Relaxed structures from a DFT study of SiCl3 adsorbed on Ni-terminated δ-Ni2Si(100) (axes b < a < c) precovered with 13.4 Si per nm²

They can include metastable forms and reference structures, such as a clean host or a free molecule. Learned potentials proposed many of the starting structures, and made any amorphous part.

A slab (Cl3Ni48Si39), relaxed in rev-vdW-DF2 with the first 32 atoms held:
90
Lattice="10.2355 0 0 -0.551 10.2207 0 0 0 25" pbc="T T F"
Ni 0.311 1.679 6
Ni 7.85 4.234 6
Ni 5.154 6.789 6
Ni 2.457 9.344 6
Ni 4.737 0.949 6.646
Ni 2.041 3.504 6.646
Ni 9.58 6.059 6.646
Ni 6.883 8.614 6.646
Si 9.008 0.055 6.872
Si 6.311 2.61 6.872
Si 3.615 5.165 6.872
Si 0.918 7.72 6.872
Si 2.542 1.332 7.232
Si -0.155 3.887 7.232
Si 7.384 6.443 7.232
Si 4.687 8.998 7.232
Ni 8.507 2.226 7.459
Ni 5.81 4.782 7.459
Ni 3.114 7.337 7.459
Ni 0.417 9.892 7.459
Ni 6.777 0.401 8.104
Ni 4.081 2.956 8.104
Ni 1.384 5.511 8.104
Ni 8.923 8.067 8.104
Ni 0.762 2.154 8.508
Ni 8.3 4.709 8.508
Ni 5.604 7.264 8.508
Ni 2.907 9.819 8.508
Ni 9.268 0.329 9.154
Ni 6.571 2.884 9.154
Ni 3.874 5.439 9.154
Ni 1.178 7.994 9.154
Si 5.001 1.225 9.312
Si 2.302 3.782 9.287
Si 9.845 6.338 9.308
Si 7.143 8.894 9.298
Si 8.776 2.486 9.734
Si 6.052 5.074 9.711
Si 3.371 7.619 9.698
Si 0.693 10.163 9.688
Ni 2.803 1.603 9.916
Ni 0.106 4.168 9.906
Ni 7.65 6.729 9.891
Ni 4.934 9.264 9.93
Ni 7.241 0.854 10.587
Ni 4.525 3.484 10.638
Ni 1.897 6.011 10.642
Ni 9.427 8.604 10.686
Ni 7.79 4.214 11.004
Ni 0.265 1.523 11.127
Ni 5.011 6.71 11.149
Ni 2.343 9.221 11.197
Ni 2.004 3.473 11.542
Ni 4.662 0.916 11.586
Ni 9.499 6.029 11.568
Ni 6.881 8.544 11.563
Si 6.227 2.526 11.898
Si 0.847 7.619 11.981
Si 8.378 10.189 12.047
Si 2.454 1.281 12.145
Si 10.016 3.816 12.138
Si 3.54 5.082 12.104
Si 7.282 6.358 12.108
Si 4.661 8.931 12.173
Ni 8.429 2.241 12.412
Ni 5.837 4.681 12.578
Ni 3.134 7.309 12.825
Ni 0.352 9.889 12.847
Ni 6.727 0.303 13.032
Ni 1.248 5.427 13.03
Ni 3.915 2.886 13.22
Ni 8.764 7.837 13.237
Si 2.446 9.359 13.722
Si 0.074 1.602 13.809
Si 5.06 6.563 13.867
Si 1.795 3.328 14.024
Si 7.555 3.91 14.044
Si 4.664 0.877 14.091
Si 9.307 5.68 14.055
Si 6.686 8.413 14.067
Si 8.077 1.646 14.687
Si 1.853 6.983 14.684
Si 0.104 8.585 14.728
Si 5.134 4.252 14.798
Si 6.497 0.049 15.473
Si 0.936 5.008 15.522
Si 0.182 9.476 16.904
Cl 1.455 1.201 16.98
Cl 8.61 9.429 17.892
Cl 1.519 8.343 18.004

A slab (Cl3Ni48Si39), relaxed in rev-vdW-DF2 with the first 32 atoms held:
90
Lattice="10.2355 0 0 -0.551 10.2207 0 0 0 25" pbc="T T F"
Ni 0.311 1.679 6
Ni 7.85 4.234 6
Ni 5.154 6.789 6
Ni 2.457 9.344 6
Ni 4.737 0.949 6.646
Ni 2.041 3.504 6.646
Ni 9.58 6.059 6.646
Ni 6.883 8.614 6.646
Si 9.008 0.055 6.872
Si 6.311 2.61 6.872
Si 3.615 5.165 6.872
Si 0.918 7.72 6.872
Si 2.542 1.332 7.232
Si -0.155 3.887 7.232
Si 7.384 6.443 7.232
Si 4.687 8.998 7.232
Ni 8.507 2.226 7.459
Ni 5.81 4.782 7.459
Ni 3.114 7.337 7.459
Ni 0.417 9.892 7.459
Ni 6.777 0.401 8.104
Ni 4.081 2.956 8.104
Ni 1.384 5.511 8.104
Ni 8.923 8.067 8.104
Ni 0.762 2.154 8.508
Ni 8.3 4.709 8.508
Ni 5.604 7.264 8.508
Ni 2.907 9.819 8.508
Ni 9.268 0.329 9.154
Ni 6.571 2.884 9.154
Ni 3.874 5.439 9.154
Ni 1.178 7.994 9.154
Si 5.003 1.223 9.298
Si 2.306 3.784 9.308
Si 9.843 6.335 9.286
Si 7.144 8.893 9.312
Si 8.752 2.51 9.734
Si 6.066 5.072 9.688
Si 3.382 7.609 9.698
Si 0.696 10.149 9.711
Ni 2.813 1.613 9.892
Ni 0.111 4.163 9.906
Ni 7.641 6.718 9.916
Ni 4.94 9.259 9.93
Ni 7.204 0.889 10.587
Ni 1.856 6.051 10.642
Ni 9.426 8.54 10.638
Ni 4.59 3.489 10.686
Ni 0.295 1.618 11.004
Ni 7.698 4.18 11.126
Ni 2.386 9.199 11.148
Ni 5.037 6.67 11.196
Ni 9.551 6.022 11.541
Ni 4.668 0.944 11.563
Ni 2.015 3.423 11.568
Ni 6.854 8.538 11.586
Si 8.378 10.188 11.898
Si 6.23 2.527 12.047
Si 3.518 5.089 11.981
Si 2.463 1.227 12.109
Si 10.014 3.82 12.138
Si 7.338 6.353 12.145
Si 0.84 7.642 12.103
Si 4.623 8.969 12.172
Ni 8.526 2.15 12.412
Ni 0.316 9.914 12.578
Ni 5.812 4.718 12.846
Ni 3.085 7.357 12.823
Ni 6.683 0.347 13.033
Ni 1.308 5.372 13.029
Ni 3.86 2.788 13.239
Ni 8.862 7.898 13.22
Si 5.169 6.781 13.72
Si 7.787 3.993 13.809
Si 2.237 9.24 13.867
Si 0.005 1.368 14.044
Si 9.418 5.805 14.023
Si 4.548 0.742 14.067
Si 1.677 3.213 14.055
Si 6.817 8.538 14.091
Si 7.951 1.767 14.688
Si 4.523 4.403 14.729
Si 2.829 6.061 14.684
Si -0.074 9.189 14.797
Si 6.442 0.102 15.473
Si 0.906 5.038 15.521
Si 5.416 4.54 16.902
Cl 7.308 5.395 16.968
Cl 5.5 2.735 17.891
Cl 4.2 5.796 18.008

A slab (Cl3Ni48Si39), relaxed in rev-vdW-DF2 with the first 32 atoms held:
90
Lattice="10.2355 0 0 -0.551 10.2207 0 0 0 25" pbc="T T F"
Ni 0.311 1.679 6
Ni 7.85 4.234 6
Ni 5.154 6.789 6
Ni 2.457 9.344 6
Ni 4.737 0.949 6.646
Ni 2.041 3.504 6.646
Ni 9.58 6.059 6.646
Ni 6.883 8.614 6.646
Si 9.008 0.055 6.872
Si 6.311 2.61 6.872
Si 3.615 5.165 6.872
Si 0.918 7.72 6.872
Si 2.542 1.332 7.232
Si -0.155 3.887 7.232
Si 7.384 6.443 7.232
Si 4.687 8.998 7.232
Ni 8.507 2.226 7.459
Ni 5.81 4.782 7.459
Ni 3.114 7.337 7.459
Ni 0.417 9.892 7.459
Ni 6.777 0.401 8.104
Ni 4.081 2.956 8.104
Ni 1.384 5.511 8.104
Ni 8.923 8.067 8.104
Ni 0.762 2.154 8.508
Ni 8.3 4.709 8.508
Ni 5.604 7.264 8.508
Ni 2.907 9.819 8.508
Ni 9.268 0.329 9.154
Ni 6.571 2.884 9.154
Ni 3.874 5.439 9.154
Ni 1.178 7.994 9.154
Si 5.003 1.223 9.298
Si 2.306 3.784 9.308
Si 9.844 6.335 9.287
Si 7.145 8.893 9.312
Si 8.752 2.51 9.734
Si 6.066 5.072 9.688
Si 3.382 7.609 9.698
Si 0.696 10.149 9.711
Ni 2.813 1.613 9.892
Ni 0.111 4.162 9.906
Ni 7.641 6.718 9.916
Ni 4.94 9.259 9.93
Ni 7.204 0.889 10.587
Ni 1.856 6.051 10.642
Ni 9.426 8.539 10.638
Ni 4.59 3.488 10.686
Ni 0.294 1.618 11.004
Ni 7.697 4.179 11.127
Ni 2.385 9.198 11.149
Ni 5.037 6.668 11.196
Ni 9.551 6.021 11.542
Ni 4.667 0.943 11.563
Ni 2.015 3.422 11.568
Ni 6.854 8.537 11.586
Si 8.377 10.187 11.898
Si 6.23 2.526 12.047
Si 3.518 5.089 11.981
Si 2.463 1.226 12.108
Si 10.013 3.819 12.138
Si 7.338 6.352 12.145
Si 0.84 7.641 12.103
Si 4.622 8.968 12.172
Ni 8.526 2.149 12.413
Ni 0.315 9.913 12.578
Ni 5.811 4.717 12.847
Ni 3.085 7.356 12.824
Ni 6.683 0.346 13.032
Ni 1.308 5.372 13.03
Ni 3.86 2.786 13.238
Ni 8.862 7.897 13.22
Si 5.169 6.78 13.721
Si 7.786 3.992 13.809
Si 2.237 9.239 13.866
Si 0.004 1.367 14.044
Si 9.418 5.804 14.024
Si 4.548 0.741 14.067
Si 1.677 3.212 14.055
Si 6.816 8.537 14.09
Si 7.951 1.766 14.688
Si 4.522 4.399 14.729
Si 2.829 6.059 14.684
Si -0.075 9.188 14.797
Si 6.442 0.101 15.472
Si 0.906 5.037 15.522
Si 5.413 4.525 16.903
Cl 7.301 5.387 16.972
Cl 5.504 2.714 17.882
Cl 4.191 5.768 18.018
